Simulation summary

F3H4MnN [Pnma, No. 62] by r2SCAN+U → shear elastic modulus 31 GPa, Young's modulus 81 GPa
Ga5RhTi6 [Immm, No. 71] by r²SCAN → shear elastic modulus 65 GPa, Young's modulus 168 GPa
ordered In0.5Ga0.5N [I-42d, No. 122] by r²SCAN → shear elastic modulus 79 GPa, Young's modulus 204 GPa
Cu4Ge4Sc3 [Immm, No. 71] by r²SCAN → shear elastic modulus 72 GPa, Young's modulus 180 GPa
Co16Ge7Zr6 [Fm-3m, No. 225] by r²SCAN → shear elastic modulus 102 GPa, Young's modulus 256 GPa
Ge4InLi2Y4 [C2/m, No. 12] by r²SCAN → shear elastic modulus 52 GPa, Young's modulus 124 GPa
Al2Sn2S5 [Pna21] by r²SCAN → shear elastic modulus 17 GPa, Young's modulus 41 GPa
Ti5Ir3 [P4/mmm] by r²SCAN → shear elastic modulus 76 GPa, Young's modulus 202 GPa
BiLa3O6 [P21/c, No. 14] by r²SCAN → shear elastic modulus 24 GPa, Young's modulus 62 GPa
GaGe2Sb [I-42d, No. 122] by r²SCAN → shear elastic modulus 40 GPa, Young's modulus 97 GPa
MgTiIn2 [P4/mmm] by r2SCAN+rVV10 → shear elastic modulus 53 GPa, Young's modulus 129 GPa
Nb2O8ZnZr [C2/c, No. 15] by r²SCAN → shear elastic modulus 58 GPa, Young's modulus 152 GPa
AsSb2Sc3 [Immm, No. 71] by r²SCAN → shear elastic modulus 46 GPa, Young's modulus 114 GPa
ordered Hg0.75Zn0.25Te [I-42m, No. 121] by r2SCAN+rVV10 → shear elastic modulus 16 GPa, Young's modulus 42 GPa
half-Heusler MgPdSb by GGA-PBEsol → shear elastic modulus 33 GPa, Young's modulus 89 GPa
Sr3ErRhO6 [R-3c] by r2SCAN+rVV10 → shear elastic modulus 70 GPa, Young's modulus 177 GPa
Mn3Os13 [Amm2, No. 38] by r²SCAN → shear elastic modulus 208 GPa, Young's modulus 514 GPa
MnO6PdTe [P-31c, No. 163] by r2SCAN+U → shear elastic modulus 63 GPa, Young's modulus 163 GPa
AlAsO4 [P3121] by r2SCAN+rVV10 → shear elastic modulus 27 GPa, Young's modulus 65 GPa
Mg3SSe2 [P-3m1, No. 164] by r²SCAN → shear elastic modulus 49 GPa, Young's modulus 120 GPa
thulium aluminum garnet (Al5O12Tm3) by r²SCAN → shear elastic modulus 118 GPa, Young's modulus 295 GPa
Ti4GeSi3 [P21/m] by r²SCAN → shear elastic modulus 99 GPa, Young's modulus 243 GPa
GePt3Y [P4mm, No. 99] by r²SCAN → shear elastic modulus 53 GPa, Young's modulus 140 GPa
Li2Mg5O14Si4 [P-1, No. 2], no spin by r2SCAN+U → shear elastic modulus 57.5 GPa, Young's modulus 141 GPa